compound	system	functional	remark	built-in voltage (top electron barrier minus bottom, at zero displacement field) [V]
short-circuited W(110)/Pca2_1-Hf0.5Zr0.5O2(001)/W(110) heterostructure	8 cation layers thick, ordered alloy, bcc W strained to match the film, abrupt single-domain model, polarization referenced to cubic fluorite, 1/2 H added per outermost cation at the top interface	RPBE on r2SCAN+rVV10 geometries	not checked against measurements; such voltages were far off in lab checks, mostly with the wrong sign	0.02
short-circuited Mo(110)/Pca2_1-HfO2(001)/Mo(110) heterostructure	8 cation planes thick, bcc Mo strained to fit the film, abrupt single-domain model, polarization counted from cubic fluorite, with 1 O removed for each outermost cation at its top interface	RPBE on r2SCAN+rVV10 geometries	not checked against measurements; such voltages were far off in lab checks, mostly with the wrong sign	-0.87
shorted FeCAP made of (001)-oriented Pca21 ZrO2 and (111)-oriented, titanium-terminated TiN electrodes	8 cation planes thick, rock-salt TiN strained to fit the film, abrupt single-domain model, polarization counted from cubic fluorite, with 1/2 O added for each outermost cation at its top interface	PBEsol on r2SCAN+rVV10 geometries	not checked against measurements; a band edge is near the Fermi level in r2SCAN+rVV10, so carriers may spill into the film; electrons in the film probably pin an interface's barrier; such voltages were far off in lab checks, mostly with the wrong sign	-0.12
a shorted capacitor of wurtzite Al0.67Sc0.33N (0001) between Pt(111) electrodes	8 cation planes thick, ordered alloy with zigzag chains of the rarer cation, fcc Pt strained to fit the film, abrupt single-domain model, with Sc in place of all the outermost cations at its top interface	LDA on r2SCAN+rVV10 geometries	not checked against measurements; a band edge may be pinned at the Fermi level; such voltages were far off in lab checks, mostly with the wrong sign	0.57
metal-ferroelectric-metal stack of (111)-oriented Pca2_1 Hf0.5Zr0.5O2 and Pt(111) electrodes at zero bias	6 cation planes thick, ordered alloy, fcc Pt strained to fit the film, abrupt single-domain model, polarization counted from cubic fluorite, with 1 O removed for each outermost cation at its top interface	TASK on r2SCAN+rVV10 geometries	not checked against measurements; an electrode reconstructed; such voltages were far off in lab checks, mostly with the wrong sign	-1.10
wurtzite Al0.67Sc0.33N(0001) film sandwiched between two W(110) electrodes under short-circuit boundary conditions	8 cation planes thick, ordered alloy with zigzag chains of the rarer cation, bcc W strained to fit the film, abrupt single-domain model, with 1/3 N removed for each outermost cation at its top interface	RPBE on r2SCAN+rVV10 geometries	not checked against measurements; such voltages were far off in lab checks, mostly with the wrong sign	-0.16
capacitor at V = 0 (film: wurtzite Al0.67Sc0.33N (0001), both electrodes: TiN (111) with Ti termination)	8 cation planes thick, ordered alloy with zigzag chains of the rarer cation, rock-salt TiN strained to fit the film, abrupt single-domain model, with Ru in place of the metal of the electrode's first plane at its top interface	LDA on r2SCAN+rVV10 geometries	not checked against measurements; the electrode is strained by up to 5.6%; an electrode reconstructed; such voltages were far off in lab checks, mostly with the wrong sign	0.50
a shorted capacitor of polar (Pca21) Hf0.5Zr0.5O2 (001) between Mo(110) electrodes	8 cation planes thick, ordered alloy, bcc Mo strained to fit the film, abrupt single-domain model, polarization counted from cubic fluorite, with 1/2 F added for each outermost cation at its top interface	RPBE on r2SCAN+rVV10 geometries	not checked against measurements; such voltages were far off in lab checks, mostly with the wrong sign	0.02